## KBiF4 in R-3m
r2SCAN results
lowest optical phonon at the zone centre (negative if imaginary): 70.89 cm⁻¹

## ordered Mo0.75W0.25S2 in Imm2
optB88-vdW results
lowest optical phonon at the zone centre (negative if imaginary): 27.20 cm⁻¹